Relaxed structures from a DFT study of P on C's site at the C core of the Lomer edge dislocation in SiC (F-43m)

They can include metastable forms and reference structures, such as a clean host or a free molecule. Learned potentials proposed many of the starting structures, and made any amorphous part.

The defect in the dipole's cell (C279PSi280, charge +1), relaxed in r2SCAN:
560
Lattice="15.3561 -15.482 -1.5404 15.3562 15.482 1.5401 0 0 12.3218" pbc="T T T"
Si 15.329 -13.821 0
C 16.974 -12.725 0
C 13.937 -12.648 0
Si 15.75 -9.396 0
Si 18.828 -9.445 0
Si 12.742 -9.317 0
Si 9.733 -9.188 0
C 20.432 -8.357 0
C 14.278 -8.264 0
C 17.314 -8.306 0
C 8.187 -8.192 0
C 11.276 -8.202 0
Si 6.647 -5.156 0
Si 9.727 -5.156 0
Si 12.739 -5.065 0
Si 15.732 -4.989 0
Si 18.818 -4.955 0
Si 21.964 -4.89 0
Si 25.123 -4.89 0
C 8.187 -4.175 0
C 5.177 -4.056 0
C 11.198 -4.056 0
C 14.167 -3.903 0
C 17.216 -3.862 0
C 20.338 -3.799 -0.001
C 26.75 -3.799 -0.001
C 23.544 -3.703 -0.001
Si 7.038 -1.037 0
Si 9.337 -1.037 0
Si 4.177 -0.675 0
Si 12.198 -0.675 0
Si 1.126 -0.583 0
Si 15.249 -0.583 0
Si 18.35 -0.521 0
Si 28.737 -0.521 -0.001
Si 21.541 -0.407 -0.019
Si 25.546 -0.407 -0.019
C 15.067 -14.906 1.54
Si 14.082 -11.561 1.542
Si 17.126 -11.632 1.541
C 18.76 -10.562 1.54
C 15.666 -10.488 1.541
C 12.679 -10.373 1.541
Si 8.187 -7.173 1.543
Si 11.28 -7.176 1.541
Si 14.29 -7.193 1.54
Si 17.325 -7.195 1.54
Si 20.434 -7.21 1.54
Si 23.544 -7.215 1.54
C 6.639 -6.174 1.541
C 9.736 -6.174 1.541
C 12.783 -6.112 1.54
C 15.789 -6.082 1.54
C 18.867 -6.079 1.54
C 21.988 -6.042 1.54
Si 8.187 -3.17 1.54
Si 5.25 -3.012 1.54
Si 11.126 -3.013 1.54
Si 14.042 -2.819 1.54
Si 17.094 -2.761 1.54
Si 20.249 -2.68 1.54
Si 26.838 -2.68 1.54
Si 23.544 -2.555 1.54
C 6.771 -2.046 1.54
C 9.604 -2.047 1.54
C 3.928 -1.757 1.54
C 12.447 -1.756 1.54
C 15.466 -1.669 1.54
C 18.559 -1.615 1.54
C 28.528 -1.615 1.54
C 21.769 -1.494 1.54
C 25.318 -1.494 1.54
Si 6.235 1.435 1.54
Si 10.139 1.435 1.54
Si 3.052 1.598 1.54
Si 13.323 1.598 1.54
Si 16.402 1.661 1.54
Si 19.394 1.759 1.54
Si 27.693 1.76 1.54
Si 22.109 1.891 1.54
Si 24.979 1.891 1.54
C 8.187 2.406 1.54
C 4.78 2.654 1.54
C 11.594 2.654 1.54
C 14.757 2.757 1.54
C 17.794 2.834 1.54
C 20.67 3.041 1.54
C 26.417 3.041 1.54
P 23.544 3.367 1.54
Si 6.622 5.941 1.54
Si 9.753 5.941 1.54
Si 12.903 6.037 1.54
Si 15.981 6.085 1.54
Si 18.989 6.165 1.54
Si 21.998 6.294 1.54
C 8.187 7.106 1.54
C 11.299 7.125 1.54
C 14.417 7.176 1.54
C 17.453 7.218 1.54
C 20.455 7.28 1.54
Si 18.992 10.417 1.54
Si 12.913 10.527 1.54
Si 15.999 10.493 1.54
C 14.515 11.62 1.54
C 17.564 11.579 1.54
Si 15.315 -13.82 3.081
C 13.915 -12.652 3.08
C 16.967 -12.725 3.08
Si 15.751 -9.396 3.081
Si 18.828 -9.445 3.081
Si 12.745 -9.314 3.083
Si 9.755 -9.163 3.11
C 20.432 -8.357 3.081
C 14.281 -8.262 3.081
C 17.315 -8.306 3.081
C 8.187 -8.185 3.088
C 11.29 -8.184 3.091
Si 6.647 -5.154 3.08
Si 9.728 -5.154 3.081
Si 12.739 -5.065 3.08
Si 15.733 -4.988 3.081
Si 18.818 -4.955 3.081
Si 21.964 -4.89 3.081
Si 25.123 -4.89 3.081
C 8.187 -4.174 3.08
C 5.176 -4.055 3.08
C 11.199 -4.055 3.08
C 14.168 -3.902 3.08
C 17.216 -3.861 3.081
C 20.338 -3.798 3.081
C 26.75 -3.799 3.081
C 23.544 -3.703 3.081
Si 7.038 -1.036 3.08
Si 9.337 -1.037 3.08
Si 4.177 -0.675 3.08
Si 12.198 -0.675 3.08
Si 1.126 -0.583 3.081
Si 15.249 -0.583 3.081
Si 18.35 -0.521 3.081
Si 28.737 -0.521 3.081
Si 21.541 -0.407 3.099
Si 25.546 -0.407 3.099
C 5.896 0.377 3.08
C 10.479 0.377 3.08
C 2.797 0.515 3.08
C 13.577 0.515 3.08
C 16.664 0.576 3.08
C 19.758 0.672 3.08
C 27.33 0.672 3.08
C 22.726 1.024 3.108
C 24.361 1.024 3.108
Si 8.187 3.574 3.081
Si 4.907 3.759 3.081
Si 11.467 3.759 3.081
Si 14.605 3.85 3.081
Si 17.65 3.92 3.083
Si 20.601 4.098 3.089
Si 26.487 4.098 3.089
C 6.596 4.78 3.081
C 9.778 4.78 3.081
C 12.971 4.919 3.081
C 16.064 4.994 3.081
C 19.052 5.109 3.081
C 21.981 5.312 3.111
C 25.106 5.312 3.111
Si 11.297 8.272 3.081
Si 14.406 8.287 3.081
Si 17.441 8.289 3.08
Si 20.451 8.306 3.081
C 9.743 9.44 3.081
C 12.864 9.403 3.081
C 15.941 9.4 3.08
C 18.948 9.37 3.08
Si 14.637 12.721 3.081
Si 17.689 12.663 3.08
C 16.265 13.813 3.08
Si 23.544 4.446 3.319
C 15.064 -14.906 4.621
Si 14.075 -11.564 4.622
Si 17.123 -11.633 4.621
C 18.758 -10.563 4.621
C 15.663 -10.49 4.621
C 12.677 -10.373 4.621
Si 8.187 -7.165 4.626
Si 11.284 -7.166 4.628
Si 14.291 -7.192 4.622
Si 17.326 -7.195 4.621
Si 20.434 -7.21 4.621
Si 23.544 -7.215 4.621
C 6.637 -6.168 4.622
C 9.738 -6.168 4.622
C 12.787 -6.106 4.624
C 15.79 -6.081 4.621
C 18.867 -6.079 4.621
C 21.988 -6.042 4.621
Si 8.187 -3.169 4.62
Si 5.249 -3.011 4.62
Si 11.126 -3.011 4.62
Si 14.043 -2.817 4.62
Si 17.095 -2.761 4.621
Si 20.249 -2.682 4.625
Si 26.838 -2.683 4.625
Si 23.544 -2.557 4.625
C 6.771 -2.046 4.62
C 9.604 -2.046 4.62
C 3.927 -1.756 4.62
C 12.447 -1.756 4.62
C 15.467 -1.668 4.62
C 18.56 -1.614 4.621
C 28.527 -1.615 4.621
C 21.766 -1.503 4.632
C 25.321 -1.503 4.632
Si 6.233 1.435 4.621
Si 10.141 1.435 4.621
Si 3.047 1.597 4.621
Si 13.328 1.597 4.621
Si 16.416 1.661 4.621
Si 19.434 1.756 4.623
Si 27.654 1.756 4.623
Si 22.248 2.074 4.635
Si 24.839 2.074 4.635
C 8.187 2.406 4.621
C 4.778 2.654 4.621
C 11.597 2.654 4.621
C 14.764 2.757 4.621
C 17.816 2.83 4.621
C 20.704 3.045 4.623
C 26.384 3.045 4.623
Si 6.622 5.941 4.621
Si 9.753 5.941 4.621
Si 12.903 6.037 4.621
Si 15.98 6.086 4.622
Si 18.986 6.168 4.623
C 8.187 7.106 4.621
C 11.299 7.125 4.621
C 14.416 7.176 4.621
C 17.45 7.22 4.621
C 20.441 7.298 4.631
Si 18.992 10.417 4.621
Si 12.913 10.527 4.621
Si 15.998 10.494 4.621
C 14.515 11.621 4.621
C 17.563 11.579 4.62
C 23.544 3.309 4.685
Si 21.976 6.319 4.65
Si 15.313 -13.82 6.161
C 13.914 -12.652 6.161
C 16.966 -12.726 6.161
Si 15.748 -9.397 6.161
Si 18.827 -9.446 6.161
Si 12.741 -9.315 6.161
Si 9.735 -9.189 6.161
C 20.431 -8.358 6.161
C 14.278 -8.263 6.161
C 17.313 -8.307 6.161
C 8.187 -8.185 6.161
C 11.277 -8.196 6.161
Si 6.647 -5.15 6.161
Si 9.728 -5.15 6.161
Si 12.742 -5.059 6.161
Si 15.733 -4.987 6.161
Si 18.818 -4.956 6.162
Si 21.964 -4.89 6.162
Si 25.123 -4.89 6.162
C 8.187 -4.171 6.161
C 5.175 -4.052 6.161
C 11.2 -4.053 6.161
C 14.17 -3.899 6.161
C 17.217 -3.861 6.161
C 20.337 -3.801 6.163
C 26.75 -3.801 6.163
C 23.544 -3.704 6.163
Si 7.038 -1.037 6.161
Si 9.338 -1.037 6.161
Si 4.176 -0.675 6.161
Si 12.199 -0.675 6.161
Si 1.124 -0.582 6.161
Si 15.251 -0.582 6.161
Si 18.353 -0.519 6.162
Si 28.734 -0.519 6.161
Si 21.546 -0.378 6.165
Si 25.541 -0.378 6.165
C 5.895 0.377 6.161
C 10.48 0.377 6.161
C 2.796 0.515 6.161
C 13.579 0.515 6.161
C 16.667 0.576 6.161
C 19.762 0.67 6.161
C 27.325 0.67 6.161
C 22.725 1.056 6.164
C 24.363 1.055 6.164
Si 8.187 3.574 6.161
Si 4.906 3.759 6.161
Si 11.468 3.759 6.161
Si 14.608 3.849 6.161
Si 17.656 3.918 6.162
Si 20.607 4.103 6.165
Si 26.481 4.103 6.164
Si 23.544 4.3 6.199
C 6.596 4.779 6.161
C 9.779 4.779 6.161
C 12.972 4.919 6.161
C 16.068 4.992 6.161
C 19.054 5.109 6.161
C 22.01 5.279 6.167
C 25.077 5.279 6.167
Si 11.297 8.272 6.161
Si 14.405 8.287 6.161
Si 17.44 8.29 6.162
Si 20.447 8.316 6.168
C 9.743 9.44 6.161
C 12.864 9.403 6.161
C 15.94 9.401 6.161
C 18.944 9.376 6.164
Si 14.636 12.721 6.161
Si 17.688 12.665 6.161
C 16.264 13.814 6.161
C 15.064 -14.906 7.702
Si 14.075 -11.564 7.7
Si 17.123 -11.633 7.701
C 18.758 -10.563 7.701
C 15.663 -10.49 7.701
C 12.677 -10.373 7.701
Si 8.187 -7.166 7.696
Si 11.284 -7.166 7.694
Si 14.291 -7.192 7.7
Si 17.325 -7.196 7.701
Si 20.434 -7.211 7.701
Si 23.544 -7.216 7.701
C 6.637 -6.168 7.7
C 9.738 -6.168 7.7
C 12.787 -6.106 7.698
C 15.79 -6.081 7.701
C 18.866 -6.081 7.701
C 21.988 -6.043 7.701
Si 8.187 -3.169 7.702
Si 5.249 -3.011 7.702
Si 11.126 -3.011 7.702
Si 14.043 -2.817 7.702
Si 17.096 -2.76 7.701
Si 20.252 -2.676 7.701
Si 26.835 -2.676 7.701
Si 23.544 -2.549 7.701
C 6.771 -2.046 7.702
C 9.604 -2.046 7.702
C 3.927 -1.756 7.702
C 12.448 -1.756 7.702
C 15.468 -1.668 7.702
C 18.561 -1.614 7.701
C 28.527 -1.614 7.701
C 21.77 -1.49 7.701
C 25.318 -1.49 7.701
Si 6.233 1.435 7.701
Si 10.142 1.435 7.701
Si 3.046 1.597 7.701
Si 13.329 1.597 7.701
Si 16.418 1.661 7.701
Si 19.437 1.756 7.701
Si 27.651 1.756 7.701
Si 22.252 2.076 7.701
Si 24.836 2.076 7.701
C 8.187 2.406 7.701
C 4.777 2.654 7.701
C 11.597 2.654 7.701
C 14.765 2.756 7.701
C 17.817 2.829 7.701
C 20.703 3.046 7.701
C 26.384 3.046 7.701
C 23.544 3.312 7.701
Si 6.622 5.94 7.701
Si 9.753 5.94 7.701
Si 12.904 6.036 7.701
Si 15.983 6.085 7.701
Si 18.99 6.167 7.701
Si 21.996 6.293 7.701
C 8.187 7.105 7.701
C 11.3 7.124 7.701
C 14.418 7.175 7.701
C 17.453 7.219 7.701
C 20.454 7.286 7.701
Si 18.989 10.423 7.701
Si 12.913 10.526 7.702
Si 15.997 10.495 7.701
C 14.514 11.621 7.702
C 17.561 11.583 7.701
Si 15.315 -13.82 9.241
C 13.915 -12.652 9.242
C 16.966 -12.725 9.242
Si 15.751 -9.396 9.24
Si 18.828 -9.445 9.241
Si 12.745 -9.314 9.239
Si 9.755 -9.163 9.212
C 20.432 -8.358 9.241
C 14.281 -8.262 9.241
C 17.314 -8.306 9.241
C 8.187 -8.185 9.235
C 11.29 -8.184 9.231
Si 6.647 -5.154 9.242
Si 9.728 -5.154 9.242
Si 12.739 -5.065 9.241
Si 15.733 -4.988 9.241
Si 18.818 -4.956 9.24
Si 21.964 -4.89 9.24
Si 25.123 -4.891 9.24
C 8.187 -4.174 9.242
C 5.176 -4.055 9.242
C 11.199 -4.055 9.242
C 14.168 -3.902 9.242
C 17.216 -3.862 9.241
C 20.337 -3.801 9.239
C 26.751 -3.801 9.239
C 23.544 -3.704 9.239
Si 7.038 -1.036 9.242
Si 9.338 -1.037 9.242
Si 4.176 -0.675 9.242
Si 12.199 -0.675 9.242
Si 1.124 -0.582 9.242
Si 15.251 -0.582 9.242
Si 18.353 -0.519 9.241
Si 28.734 -0.518 9.241
Si 21.546 -0.378 9.237
Si 25.541 -0.378 9.237
C 5.895 0.377 9.242
C 10.48 0.377 9.242
C 2.796 0.515 9.242
C 13.579 0.515 9.242
C 16.667 0.576 9.242
C 19.762 0.67 9.241
C 27.325 0.67 9.241
C 22.725 1.056 9.238
C 24.363 1.056 9.238
Si 8.187 3.574 9.241
Si 4.906 3.759 9.241
Si 11.468 3.759 9.241
Si 14.608 3.849 9.241
Si 17.656 3.918 9.241
Si 20.607 4.102 9.238
Si 26.481 4.103 9.238
Si 23.544 4.3 9.203
C 6.596 4.779 9.241
C 9.779 4.779 9.241
C 12.972 4.919 9.242
C 16.068 4.992 9.241
C 19.054 5.109 9.241
C 22.01 5.279 9.235
C 25.077 5.279 9.235
Si 11.297 8.271 9.241
Si 14.406 8.286 9.241
Si 17.44 8.29 9.241
Si 20.447 8.316 9.234
C 9.743 9.438 9.241
C 12.865 9.401 9.241
C 15.94 9.4 9.241
C 18.944 9.376 9.239
Si 14.635 12.722 9.242
Si 17.687 12.665 9.242
C 16.263 13.814 9.242
C 23.544 3.309 10.717
C 15.067 -14.906 10.782
Si 14.082 -11.561 10.78
Si 17.126 -11.632 10.781
C 18.76 -10.562 10.781
C 15.666 -10.488 10.781
C 12.679 -10.373 10.781
Si 8.187 -7.173 10.779
Si 11.28 -7.176 10.781
Si 14.29 -7.193 10.782
Si 17.325 -7.195 10.781
Si 20.434 -7.21 10.781
Si 23.544 -7.215 10.781
C 6.639 -6.174 10.782
C 9.736 -6.174 10.781
C 12.783 -6.112 10.782
C 15.789 -6.082 10.782
C 18.867 -6.079 10.781
C 21.988 -6.042 10.781
Si 8.187 -3.17 10.782
Si 5.249 -3.012 10.782
Si 11.126 -3.013 10.782
Si 14.042 -2.819 10.782
Si 17.095 -2.761 10.781
Si 20.249 -2.682 10.777
Si 26.839 -2.683 10.777
Si 23.544 -2.558 10.777
C 6.771 -2.046 10.782
C 9.604 -2.047 10.782
C 3.928 -1.757 10.782
C 12.447 -1.757 10.782
C 15.466 -1.669 10.782
C 18.56 -1.615 10.781
C 28.528 -1.615 10.781
C 21.766 -1.503 10.77
C 25.321 -1.503 10.77
Si 6.233 1.435 10.782
Si 10.141 1.435 10.782
Si 3.047 1.598 10.782
Si 13.328 1.598 10.782
Si 16.416 1.662 10.781
Si 19.434 1.756 10.779
Si 27.654 1.756 10.779
Si 22.248 2.075 10.768
Si 24.839 2.075 10.768
C 8.187 2.407 10.782
C 4.778 2.654 10.782
C 11.597 2.654 10.782
C 14.764 2.757 10.782
C 17.816 2.83 10.782
C 20.704 3.045 10.78
C 26.384 3.045 10.78
Si 6.622 5.94 10.782
Si 9.753 5.94 10.782
Si 12.903 6.036 10.782
Si 15.98 6.085 10.781
Si 18.986 6.168 10.779
Si 21.976 6.319 10.752
C 8.187 7.105 10.782
C 11.299 7.124 10.782
C 14.416 7.175 10.781
C 17.45 7.22 10.781
C 20.441 7.298 10.771
Si 18.992 10.417 10.782
Si 12.913 10.526 10.78
Si 15.998 10.494 10.782
C 14.515 11.62 10.782
C 17.563 11.579 10.782
Si 23.544 4.446 12.083
C 5.896 0.377 12.322
C 10.479 0.377 12.322
C 2.797 0.515 12.322
C 13.577 0.515 12.322
C 16.664 0.576 12.322
C 19.758 0.672 12.323
C 27.33 0.672 12.322
C 22.726 1.024 12.294
C 24.362 1.024 12.294
Si 8.187 3.574 12.322
Si 4.907 3.759 12.322
Si 11.467 3.759 12.322
Si 14.605 3.85 12.322
Si 17.65 3.92 12.32
Si 20.601 4.098 12.314
Si 26.487 4.098 12.314
C 6.596 4.78 12.322
C 9.778 4.779 12.322
C 12.971 4.919 12.322
C 16.065 4.993 12.321
C 19.052 5.109 12.321
C 21.981 5.312 12.292
C 25.106 5.312 12.292
Si 11.297 8.272 12.322
Si 14.406 8.286 12.322
Si 17.441 8.288 12.322
Si 20.451 8.306 12.321
C 9.743 9.44 12.322
C 12.864 9.403 12.322
C 15.941 9.4 12.322
C 18.948 9.37 12.323
Si 14.636 12.721 12.322
Si 17.689 12.663 12.322
C 16.265 13.813 12.322
